Relaxed structures from a DFT study of interstitial C near the interface of SiO2 on the polar faces of 4H-SiC (model 3)

They can include metastable forms and reference structures, such as a clean host or a free molecule. Learned potentials proposed many of the starting structures, and made any amorphous part.

A periodic cell (C92H8O62Si119, charge -4), relaxed in r2SCAN:
281
Lattice="11.0972 0 0 -0.4268 11.089 0 -0.2774 0.1456 26.3739" pbc="T T T"
C 8.031 0.794 0.642
C 4.109 4.504 0.597
C 3.269 7.487 0.561
C 0.033 0.053 0.731
C 5.016 1.527 0.678
C 1.95 2.189 0.726
C 10.122 3.014 0.705
C 7.113 3.765 0.655
C 1.146 5.225 0.72
C 6.303 6.713 0.744
C 5.507 9.648 0.651
C 9.286 5.968 0.766
C 0.326 8.175 0.773
C 8.504 8.984 0.801
C 2.412 10.413 0.824
Si 3.703 2.758 1.213
Si 9.765 1.266 1.258
Si 6.729 2.02 1.296
Si 0.72 3.504 1.32
Si 8.836 4.24 1.302
Si 5.834 4.989 1.296
Si 2.857 5.748 1.253
Si 8.018 7.204 1.325
Si 5.002 7.947 1.283
Si 7.166 10.194 1.349
Si 4.19 10.882 1.271
Si -0.112 6.454 1.351
Si 2.03 8.656 1.358
Si 10.223 9.449 1.394
Si 1.619 0.55 1.603
C 3.722 2.761 3.14
C 9.729 1.276 3.183
C 6.727 2.019 3.179
C 0.746 3.498 3.21
C 8.851 4.235 3.193
C 5.856 4.979 3.179
C 2.881 5.733 3.163
C -0.1 6.458 3.231
C 8.017 7.213 3.209
C 5.013 7.942 3.182
C 2.04 8.663 3.241
C 7.168 10.162 3.222
C 4.168 10.887 3.179
C 10.177 9.426 3.264
C 1.615 0.545 3.39
Si 6.301 0.301 3.823
Si 8.439 2.511 3.816
Si 5.442 3.251 3.806
Si 2.464 4 3.807
Si 10.564 4.734 3.837
Si 7.577 5.47 3.821
Si 4.589 6.215 3.813
Si 6.73 8.432 3.833
Si 3.747 9.171 3.837
Si 3.355 1.049 3.869
Si 0.314 1.793 3.889
Si 1.611 6.944 3.851
Si 9.728 7.695 3.863
Si 0.775 9.885 3.925
Si 8.882 10.651 3.854
C 6.326 0.295 5.722
C 8.461 2.512 5.719
C 5.467 3.256 5.706
C 2.486 3.998 5.715
C 10.594 4.738 5.737
C 7.602 5.478 5.718
C 4.611 6.216 5.713
C 1.634 6.949 5.747
C 6.748 8.429 5.727
C 3.764 9.172 5.737
C 8.893 10.65 5.748
C 3.352 1.045 5.753
C 0.344 1.788 5.771
C 9.742 7.695 5.754
C 0.784 9.902 5.797
Si 6.743 2.023 6.339
Si 8.881 4.242 6.345
Si 5.888 4.981 6.338
Si 1.633 0.552 6.393
Si 9.733 1.285 6.372
Si 3.763 2.772 6.359
Si 0.779 3.512 6.373
Si 2.909 5.716 6.362
Si -0.077 6.463 6.376
Si 8.028 7.2 6.357
Si 5.037 7.935 6.356
Si 2.061 8.669 6.394
Si 10.164 9.414 6.397
Si 7.177 10.149 6.357
Si 4.192 10.894 6.369
C 9.72 1.276 8.249
C 6.726 2.013 8.224
C 3.738 2.765 8.245
C 8.876 4.241 8.228
C 5.866 4.979 8.227
C 8.018 7.197 8.243
C 5.016 7.927 8.246
C 7.162 10.137 8.245
C 1.61 0.548 8.286
C 0.766 3.508 8.263
C 2.887 5.715 8.255
C -0.086 6.468 8.267
C 2.043 8.666 8.282
C 10.15 9.414 8.286
C 4.169 10.887 8.252
Si 7.158 3.746 8.828
Si 10.993 0.052 8.922
Si 8.011 0.778 8.861
Si 5.007 1.53 8.869
Si 2.041 2.276 8.916
Si 10.15 2.999 8.872
Si 4.156 4.481 8.887
Si 1.184 5.232 8.908
Si 9.302 5.971 8.873
Si 6.309 6.704 8.863
Si 3.311 7.429 8.911
Si 0.334 8.19 8.929
Si 8.446 8.912 8.908
Si 5.448 9.651 8.875
Si 2.462 10.394 8.903
C 7.998 0.764 10.735
C 7.152 3.745 10.692
C 6.309 6.7 10.741
C 4.985 1.528 10.756
C 2.032 2.278 10.819
C 10.139 2.987 10.75
C 4.138 4.475 10.783
C 1.169 5.229 10.805
C 9.309 5.974 10.758
C 3.295 7.419 10.814
C 0.329 8.202 10.845
C 8.447 8.898 10.815
C 5.438 9.638 10.757
C 2.449 10.395 10.793
C 10.548 11.144 10.825
Si 6.714 2.015 11.293
Si 8.869 4.237 11.315
Si 5.866 4.972 11.319
Si 1.596 0.548 11.434
Si 9.669 1.286 11.437
Si 0.729 3.502 11.426
Si 8.014 7.154 11.431
Si 5.017 7.906 11.386
Si 7.149 10.132 11.384
Si 4.165 10.881 11.386
Si 3.742 2.768 11.489
Si 2.866 5.688 11.48
Si -0.092 6.471 11.452
Si 2.049 8.682 11.473
Si 10.138 9.431 11.502
C 6.71 1.996 13.099
C 8.891 4.249 13.131
C 5.85 4.974 13.131
C 1.596 0.565 13.301
C 0.693 3.509 13.3
C 8.021 7.109 13.349
C 5.026 7.873 13.256
C 7.137 10.106 13.257
C 4.183 10.873 13.259
C 9.62 1.297 13.362
C 2.857 5.665 13.429
C -0.067 6.488 13.359
C 2.084 8.699 13.39
C 3.766 2.77 13.47
C 10.143 9.451 13.455
Si 6.31 0.326 13.759
Si 6.736 8.348 13.836
Si 3.335 0.999 13.926
Si 0.255 1.782 13.873
Si 8.278 2.651 13.885
Si 5.631 3.288 13.922
Si 10.502 4.764 13.877
Si 7.529 5.256 13.909
Si 4.62 6.129 13.855
Si 1.646 6.983 14.021
Si 9.709 7.68 13.996
Si 3.848 9.152 13.95
Si 0.807 9.959 14.041
Si 8.775 10.662 13.997
Si 2.349 3.91 14.104
C 7.156 3.719 15.123
O 6.411 0.528 15.379
O 3.366 0.743 15.517
O 0.181 1.799 15.48
O 10.149 4.94 15.485
O 4.83 5.939 15.473
H 9.697 7.662 15.478
O 6.701 8.26 15.464
O 4.223 9.107 15.58
O 8.434 10.689 15.634
O 1.956 3.693 15.712
O 1.758 7.173 15.658
O 1.029 10.087 15.661
H 7.166 3.716 16.207
Si 7.08 11.107 16.449
Si 5.538 8.739 16.494
Si 1.93 11.133 16.624
Si 0.965 2.592 16.69
Si 10.451 4.946 17.071
Si 4.694 6.037 17.07
Si 1.84 6.767 17.225
O 6.295 9.943 17.282
O 7.829 1.228 17.455
O -0.211 3.463 17.462
O 0.584 5.855 17.507
O 3.166 5.902 17.506
O 5.242 7.509 17.503
C 1.541 1.259 17.646
O 5.471 4.827 17.789
O 2.832 10.415 17.772
O 9.287 5.638 17.987
O 1.791 7.875 18.386
O 2.04 1.175 18.947
Si 7.587 1.701 18.959
O 7.066 3.234 19.042
Si 5.721 4.13 19.227
Si 9.61 6.374 19.421
O 10.522 7.72 19.443
Si 2.479 10.814 19.376
O 6.508 0.764 19.727
O 9.011 1.574 19.729
O 4.493 3.2 19.719
Si 0.944 8.309 19.706
O 3.704 9.582 19.847
O 1.137 9.892 19.856
O 8.163 6.803 19.993
O 10.347 5.232 20.337
O 5.977 5.325 20.289
O 5.869 8.002 20.504
O 3.555 0.721 20.608
Si 6.743 6.676 20.746
Si 4.004 2.216 20.946
Si 4.677 9.046 20.966
O 1.375 7.634 21.148
Si 9.137 1.628 21.33
Si 6.3 0.691 21.352
O 5.448 10.275 21.749
O 5.346 1.905 21.844
O 9.485 3.136 21.755
Si 10.34 4.498 21.77
O 2.985 3.073 21.87
O 10.231 0.634 21.976
O 7.746 1.098 21.979
O 3.837 8.162 22.048
O 2.832 5.729 22.085
O 7.086 6.459 22.327
Si 2.494 7.314 22.267
O 0.703 4.213 22.378
Si 2.299 4.306 22.631
O 9.566 5.472 22.783
O 8.745 9.639 23.23
Si 8.197 6.013 23.396
Si 9.522 11.053 23.415
O 2.035 7.597 23.844
O -0.122 10.985 24.113
O 2.629 4.272 24.237
O 8.681 7.284 24.256
O 9.051 0.829 24.438
Si 8.068 8.745 24.4
O 7.624 4.988 24.477
O 6.463 8.631 24.505
O 7.196 2.459 24.635
O 5.205 4.045 24.606
O 5.972 11.12 24.643
O 4.114 6.406 24.747
O 3.971 9.119 24.666
Si 3.187 7.731 25.033
Si 3.891 4.83 25.116
Si 7.612 1.006 25.166
Si 6.707 3.874 25.183
Si 5.393 9.688 25.176
Si 0.816 0.384 25.557
O 1.341 1.963 25.674
O 8.557 9.428 25.771
O 1.745 10.549 25.77
H 4.742 1.653 25.953
H 9.88 3.179 25.981
H 0.815 5.365 25.995
H 6.049 6.853 26.024
H 0.047 8.336 26.05
H 9.044 6.131 26.051

A periodic cell (C92H8O62Si119), relaxed in r2SCAN:
281
Lattice="11.0972 0 0 -0.4268 11.089 0 -0.2774 0.1456 26.3739" pbc="T T T"
C 4.113 4.501 0.591
C 3.27 7.489 0.587
C 0.035 0.054 0.739
C 8.03 0.792 0.659
C 5.025 1.528 0.689
C 1.955 2.186 0.743
C 10.126 3.014 0.718
C 7.127 3.768 0.661
C 1.15 5.223 0.737
C 5.507 9.649 0.669
C 9.294 5.969 0.778
C 6.309 6.712 0.75
C 0.331 8.174 0.784
C 8.509 8.983 0.809
C 2.412 10.412 0.833
Si 3.712 2.755 1.224
Si 9.77 1.265 1.264
Si 6.734 2.03 1.298
Si 0.723 3.499 1.326
Si 8.843 4.244 1.305
Si 5.843 4.984 1.291
Si 2.861 5.742 1.259
Si 8.027 7.205 1.333
Si 5.01 7.944 1.293
Si 4.187 10.886 1.274
Si -0.108 6.457 1.357
Si 2.026 8.66 1.369
Si 10.227 9.447 1.397
Si 7.174 10.187 1.357
Si 1.622 0.545 1.611
C 9.73 1.275 3.192
C 6.728 2.02 3.189
C 3.723 2.76 3.156
C 0.747 3.497 3.221
C 8.854 4.235 3.203
C 5.858 4.979 3.184
C 2.884 5.729 3.172
C -0.098 6.458 3.243
C 8.017 7.215 3.221
C 5.01 7.94 3.191
C 7.167 10.162 3.231
C 4.169 10.887 3.191
C 2.039 8.665 3.256
C 10.178 9.424 3.276
C 1.615 0.542 3.402
Si 6.303 0.296 3.84
Si 8.441 2.507 3.827
Si 5.438 3.254 3.811
Si 2.459 3.999 3.821
Si 7.577 5.472 3.828
Si 4.584 6.213 3.824
Si 6.725 8.43 3.841
Si 3.345 1.046 3.878
Si 0.312 1.791 3.899
Si 10.565 4.734 3.852
Si 1.611 6.942 3.865
Si 9.727 7.694 3.872
Si 3.744 9.167 3.854
Si 0.769 9.884 3.939
Si 8.882 10.651 3.865
C 6.306 0.289 5.735
C 8.443 2.507 5.729
C 5.447 3.251 5.713
C 2.467 3.995 5.728
C 10.577 4.735 5.749
C 7.583 5.47 5.727
C 4.591 6.211 5.723
C 6.727 8.423 5.737
C 3.334 1.04 5.766
C 0.326 1.783 5.782
C 1.616 6.946 5.76
C 9.725 7.69 5.766
C 3.745 9.168 5.752
C 0.766 9.896 5.814
C 8.875 10.643 5.76
Si 6.73 2.017 6.346
Si 5.872 4.978 6.345
Si 1.617 0.548 6.403
Si 9.719 1.28 6.381
Si 3.747 2.768 6.365
Si 0.763 3.509 6.383
Si 8.869 4.237 6.354
Si 2.892 5.715 6.372
Si -0.09 6.459 6.387
Si 8.013 7.194 6.364
Si 5.02 7.93 6.367
Si 2.046 8.664 6.408
Si 10.149 9.41 6.41
Si 7.163 10.144 6.366
Si 4.177 10.888 6.379
C 6.732 2.011 8.23
C 3.742 2.765 8.249
C 8.881 4.239 8.238
C 5.872 4.977 8.233
C 8.022 7.194 8.249
C 1.614 0.547 8.299
C 9.727 1.274 8.26
C 0.77 3.506 8.275
C 2.891 5.716 8.266
C -0.082 6.467 8.28
C 5.018 7.924 8.257
C 2.044 8.667 8.3
C 10.155 9.412 8.303
C 7.167 10.133 8.255
C 4.17 10.882 8.263
Si 7.165 3.745 8.836
Si 10.999 0.051 8.935
Si 8.02 0.774 8.865
Si 5.015 1.527 8.868
Si 2.049 2.275 8.921
Si 10.157 2.996 8.881
Si 4.162 4.482 8.887
Si 1.19 5.23 8.917
Si 9.307 5.97 8.882
Si 6.317 6.703 8.868
Si 3.315 7.43 8.924
Si 0.338 8.188 8.949
Si 8.453 8.907 8.919
Si 5.456 9.647 8.881
Si 2.464 10.393 8.921
C 8.019 0.761 10.74
C 5.009 1.521 10.749
C 7.172 3.746 10.702
C 6.327 6.705 10.748
C 2.055 2.281 10.833
C 10.162 2.985 10.765
C 4.157 4.481 10.782
C 1.186 5.232 10.82
C 9.326 5.972 10.769
C 3.309 7.423 10.838
C 8.466 8.895 10.834
C 5.458 9.636 10.763
C 2.461 10.395 10.821
C 0.345 8.199 10.873
C -0.529 11.146 10.851
Si 6.735 2.012 11.284
Si 8.89 4.237 11.319
Si 5.884 4.977 11.312
Si 9.683 1.286 11.443
Si 0.752 3.508 11.431
Si 8.033 7.149 11.439
Si 5.035 7.91 11.395
Si 7.168 10.128 11.388
Si 4.186 10.874 11.381
Si 1.615 0.556 11.454
Si 3.778 2.767 11.459
Si 2.882 5.692 11.483
Si -0.08 6.467 11.469
Si 2.059 8.682 11.507
Si 10.158 9.429 11.52
C 6.732 1.99 13.094
C 8.917 4.247 13.143
C 5.866 4.983 13.131
C 1.619 0.592 13.346
C 0.729 3.517 13.323
C 5.041 7.876 13.27
C 7.158 10.104 13.263
C 4.213 10.86 13.253
C 9.631 1.298 13.381
C 3.82 2.765 13.423
C -0.061 6.477 13.386
C 8.037 7.104 13.367
C 2.878 5.667 13.451
C 2.089 8.7 13.457
C 10.164 9.455 13.484
Si 6.337 0.322 13.763
Si 6.753 8.349 13.849
Si 3.402 1.006 13.893
Si 0.247 1.804 13.896
Si 8.294 2.648 13.873
Si 5.662 3.291 13.887
Si 10.522 4.754 13.906
Si 7.546 5.261 13.889
Si 4.644 6.138 13.873
Si 2.433 3.892 14.044
Si 9.723 7.678 14.02
Si 3.867 9.151 13.976
Si 8.79 10.657 14.012
Si 1.64 6.968 14.062
Si 0.816 9.984 14.071
C 7.17 3.721 15.116
O 6.446 0.538 15.377
O 3.549 0.77 15.506
O 0.099 1.946 15.524
O 10.199 4.834 15.538
O 4.847 5.956 15.489
H 9.708 7.648 15.502
O 6.724 8.26 15.476
O 4.235 9.124 15.612
O 8.464 10.685 15.648
O 2.207 3.545 15.684
O 1.655 7.088 15.717
O 1.025 10.246 15.709
H 7.167 3.706 16.201
Si 2.364 0.287 16.513
Si 1.34 2.373 16.506
Si 5.569 8.747 16.504
Si 7.106 11.112 16.453
Si 10.335 4.963 17.133
Si 4.723 6.063 17.087
Si 1.794 6.625 17.266
O 6.308 9.959 17.29
O 7.867 1.24 17.44
O 0.695 5.494 17.539
O 3.199 5.907 17.54
O 5.248 7.538 17.526
O 5.529 4.866 17.79
O 2.589 10.77 17.847
O 10.278 3.487 17.854
O 9.291 5.937 17.894
C 0.407 2.908 18.104
O 1.641 7.766 18.406
Si 7.594 1.691 18.946
O 7.066 3.22 19.038
O 0.733 2.62 19.221
Si 5.726 4.115 19.206
Si 9.522 6.461 19.434
Si 2.55 10.607 19.45
O 10.394 7.831 19.514
O 4.463 3.175 19.595
O 6.491 0.738 19.674
O 8.993 1.535 19.742
Si 0.846 8.258 19.744
O 3.817 9.658 19.831
O 1.157 9.852 19.846
O 8.063 6.778 20.01
O 3.067 0.964 20.169
O 5.931 5.237 20.349
O 10.306 5.288 20.254
O 5.769 7.892 20.537
Si 3.852 2.241 20.786
Si 6.68 6.593 20.809
Si 4.712 9.013 21.019
O 1.29 7.635 21.184
Si 6.277 0.67 21.293
Si 9.087 1.686 21.341
O 5.061 1.651 21.695
O 9.469 3.195 21.713
Si 10.331 4.554 21.701
O 5.53 10.231 21.724
O 2.938 3.139 21.756
O 10.142 0.661 21.996
O 7.631 1.261 21.958
O 3.705 8.289 22.042
O 2.842 5.788 22.087
O 0.693 4.296 22.325
Si 2.429 7.343 22.304
O 7.032 6.419 22.383
Si 2.287 4.35 22.588
O 9.564 5.558 22.693
O 8.734 9.646 23.248
Si 8.212 6.005 23.401
Si 9.499 11.066 23.435
O 1.993 7.619 23.878
O -0.131 11.019 24.11
O 2.66 4.257 24.184
O 8.662 7.276 24.278
Si 8.06 8.741 24.411
O 9.028 0.842 24.456
O 7.737 4.921 24.476
O 6.452 8.623 24.518
O 5.248 4.125 24.597
O 7.13 2.435 24.652
O 3.958 9.122 24.688
O 5.96 11.107 24.658
O 4.078 6.425 24.754
Si 3.894 4.84 25.092
Si 3.161 7.745 25.054
Si 7.59 1 25.18
Si 6.735 3.881 25.18
Si 5.386 9.68 25.188
Si 0.821 0.392 25.557
O 1.364 1.967 25.696
O 8.552 9.427 25.783
O 1.744 10.546 25.782
H 4.755 1.654 25.964
H 9.885 3.181 25.993
H 0.822 5.362 26.011
H 6.05 6.858 26.029
H 9.051 6.132 26.062
H 0.056 8.332 26.06

A periodic cell (C92H8O62Si119, charge +1, net moment 1 μB), relaxed in r2SCAN:
281
Lattice="11.0972 0 0 -0.4268 11.089 0 -0.2774 0.1456 26.3739" pbc="T T T"
C 4.137 4.502 0.64
C 3.279 7.48 0.576
C 0.041 0.053 0.731
C 8.031 0.788 0.658
C 5.031 1.527 0.691
C 1.965 2.187 0.739
C 10.133 3.013 0.713
C 7.133 3.762 0.671
C 1.161 5.224 0.739
C 5.508 9.643 0.659
C 9.303 5.967 0.78
C 6.321 6.71 0.753
C 0.336 8.173 0.778
C 8.514 8.987 0.813
C 2.418 10.41 0.823
Si 3.721 2.751 1.24
Si 9.775 1.265 1.261
Si 6.739 2.026 1.306
Si 0.73 3.5 1.323
Si 8.854 4.243 1.31
Si 5.862 4.986 1.316
Si 2.868 5.743 1.274
Si 8.037 7.205 1.335
Si 5.018 7.94 1.292
Si 4.19 10.885 1.272
Si -0.099 6.457 1.36
Si 2.032 8.659 1.36
Si 10.235 9.447 1.397
Si 7.175 10.184 1.36
Si 1.629 0.546 1.606
C 9.735 1.278 3.185
C 6.733 2.023 3.191
C 3.729 2.762 3.161
C 0.754 3.5 3.216
C 8.861 4.239 3.203
C 5.87 4.984 3.196
C 2.89 5.735 3.177
C -0.091 6.463 3.242
C 8.025 7.219 3.219
C 5.016 7.943 3.187
C 2.046 8.668 3.247
C 7.169 10.165 3.228
C 4.174 10.889 3.186
C 10.184 9.428 3.271
C 1.621 0.545 3.395
Si 6.306 0.3 3.839
Si 8.447 2.512 3.826
Si 5.445 3.258 3.815
Si 2.464 4.003 3.821
Si 10.573 4.739 3.85
Si 7.587 5.479 3.832
Si 4.591 6.219 3.827
Si 6.731 8.434 3.838
Si 3.749 9.171 3.85
Si 3.35 1.049 3.876
Si 0.318 1.796 3.894
Si 1.616 6.948 3.865
Si 9.734 7.699 3.87
Si 0.775 9.889 3.933
Si 8.886 10.655 3.861
C 6.31 0.298 5.731
C 8.447 2.516 5.725
C 5.452 3.26 5.712
C 2.471 4.005 5.724
C 10.583 4.744 5.744
C 7.59 5.48 5.727
C 4.596 6.222 5.722
C 6.731 8.432 5.732
C 3.749 9.177 5.745
C 3.338 1.049 5.761
C 0.331 1.792 5.774
C 1.62 6.956 5.756
C 9.73 7.7 5.761
C 0.771 9.905 5.807
C 8.879 10.652 5.753
Si 6.735 2.027 6.34
Si 8.875 4.248 6.349
Si 5.877 4.989 6.341
Si 1.621 0.557 6.395
Si 9.724 1.289 6.373
Si 3.751 2.778 6.359
Si 0.768 3.518 6.376
Si 2.897 5.726 6.367
Si -0.086 6.469 6.381
Si 8.019 7.205 6.36
Si 5.024 7.941 6.363
Si 2.051 8.674 6.401
Si 10.153 9.42 6.403
Si 7.167 10.153 6.36
Si 4.181 10.898 6.373
C 6.734 2.026 8.223
C 3.745 2.779 8.241
C 8.885 4.255 8.231
C 5.875 4.993 8.228
C 8.026 7.21 8.245
C 7.171 10.147 8.248
C 1.618 0.56 8.29
C 9.73 1.287 8.251
C 0.774 3.519 8.267
C 2.895 5.73 8.26
C -0.078 6.481 8.273
C 5.022 7.941 8.252
C 2.047 8.681 8.291
C 10.157 9.426 8.296
C 4.174 10.899 8.255
Si 7.17 3.761 8.825
Si -0.095 0.064 8.922
Si 8.022 0.79 8.851
Si 5.016 1.545 8.859
Si 2.054 2.288 8.91
Si 10.16 3.011 8.867
Si 4.166 4.495 8.878
Si 1.192 5.245 8.905
Si 9.311 5.988 8.875
Si 6.321 6.72 8.86
Si 3.319 7.445 8.913
Si 0.341 8.202 8.938
Si 8.456 8.923 8.912
Si 5.459 9.667 8.872
Si 2.47 10.407 8.908
C 8.018 0.782 10.725
C 5.008 1.548 10.743
C 10.163 3.004 10.748
C 7.176 3.768 10.689
C 6.33 6.727 10.741
C -0.1 0.073 10.837
C 2.059 2.294 10.823
C 4.159 4.497 10.775
C 1.188 5.249 10.809
C 9.329 5.996 10.765
C 3.312 7.442 10.826
C 8.467 8.916 10.831
C 5.458 9.666 10.757
C 2.469 10.412 10.805
C 0.348 8.218 10.863
Si 6.736 2.036 11.266
Si 8.894 4.259 11.302
Si 5.889 4.995 11.295
Si 1.623 0.564 11.432
Si 9.682 1.304 11.415
Si 0.754 3.522 11.406
Si 8.034 7.173 11.434
Si 5.038 7.939 11.373
Si 7.169 10.153 11.377
Si 4.185 10.907 11.374
Si 3.774 2.787 11.458
Si 2.885 5.709 11.462
Si -0.074 6.488 11.46
Si 2.061 8.703 11.485
Si 10.162 9.447 11.51
C 6.732 2.023 13.076
C 8.923 4.275 13.127
C 5.872 5.005 13.115
C 5.042 7.919 13.246
C 1.628 0.592 13.319
C 9.631 1.319 13.344
C 0.728 3.525 13.293
C 7.157 10.137 13.257
C 4.207 10.911 13.257
C 2.885 5.687 13.427
C -0.046 6.499 13.389
C 8.036 7.133 13.375
C 2.092 8.729 13.434
C 3.809 2.791 13.453
C 10.168 9.474 13.482
Si 6.34 0.363 13.752
Si 0.263 1.796 13.828
Si 8.301 2.672 13.842
Si 4.65 6.179 13.815
Si 6.75 8.386 13.842
Si 3.378 1.034 13.921
Si 5.662 3.318 13.879
Si 10.534 4.767 13.876
Si 7.551 5.286 13.875
Si 3.862 9.197 13.933
Si 2.408 3.924 14.037
Si 1.672 6.996 14.035
Si 9.73 7.697 14.021
Si 8.797 10.684 13.988
Si 0.82 10 14.068
C 7.181 3.743 15.098
O 6.468 0.612 15.372
O 0.149 1.809 15.448
O 4.899 6.07 15.43
O 10.246 4.811 15.516
H 9.72 7.662 15.507
O 6.691 8.34 15.477
O 3.444 0.832 15.554
O 4.212 9.247 15.569
O 8.482 10.727 15.632
O 2.068 3.633 15.684
O 1.821 7.133 15.691
O 1.033 10.233 15.727
H 7.215 3.73 16.181
Si 7.136 11.166 16.428
Si 1.046 2.613 16.509
Si 5.531 8.884 16.467
Si 2.418 0.149 16.603
Si 4.794 6.222 17.003
Si 10.556 4.807 17.092
Si 1.937 6.642 17.223
O 6.299 10.054 17.283
O 1.765 1.449 17.362
O 7.928 1.25 17.471
O -0.005 3.339 17.504
O 0.686 5.726 17.524
O 3.314 5.82 17.482
O 5.121 7.718 17.505
O 5.896 5.228 17.668
O 2.693 10.519 17.873
O 9.359 5.383 18.027
O 1.874 7.715 18.436
O 4.346 3.686 18.938
Si 7.579 1.661 18.961
O 6.982 3.182 18.957
Si 5.973 4.384 18.996
O 10.525 7.468 19.444
Si 9.642 6.107 19.466
Si 2.49 10.326 19.459
C 3.573 3.031 19.591
O 6.451 0.731 19.683
Si 0.923 8.019 19.723
O 8.93 1.654 19.832
O 1.069 9.634 19.827
O 3.77 9.443 19.911
O 8.183 6.521 20.018
O 2.882 0.621 20.346
O 5.943 5.229 20.341
O 10.41 5 20.385
O 5.952 7.884 20.46
Si 6.792 6.561 20.815
Si 4.764 8.835 21.025
Si 3.531 1.874 21.092
O 1.417 7.436 21.159
Si 6.222 0.562 21.296
Si 8.988 1.665 21.446
O 4.966 1.518 21.7
O 5.483 10.126 21.715
O 9.313 3.151 21.948
Si 10.283 4.436 21.896
O 10.089 0.633 21.993
O 7.535 1.172 21.998
O 3.888 7.913 22.012
O 2.726 2.796 22.106
O 2.781 5.5 22.141
Si 2.513 7.109 22.307
O 7.053 6.407 22.392
O 0.588 4.101 22.604
O 9.571 5.591 22.737
Si 2.18 4.16 22.831
O 8.753 9.611 23.25
Si 9.503 11.037 23.448
Si 8.208 6.007 23.454
O 2.051 7.511 23.837
O -0.118 11.033 24.095
O 8.648 7.273 24.326
O 9.015 0.816 24.443
O 2.624 4.198 24.382
Si 8.054 8.743 24.427
O 7.712 4.908 24.485
O 6.447 8.626 24.498
O 7.147 2.425 24.645
O 5.234 4.069 24.617
O 5.943 11.105 24.648
O 3.96 9.089 24.651
O 4.111 6.381 24.759
Si 3.188 7.704 25.049
Si 7.583 0.985 25.185
Si 6.729 3.855 25.202
Si 3.921 4.816 25.175
Si 5.375 9.672 25.182
Si 0.828 0.389 25.557
O 1.374 1.962 25.689
O 8.537 9.449 25.785
O 1.752 10.542 25.768
H 4.757 1.658 25.966
H 9.889 3.184 25.988
H 0.836 5.37 26.014
H 6.063 6.846 26.032
H 9.067 6.128 26.067
H 0.056 8.329 26.053
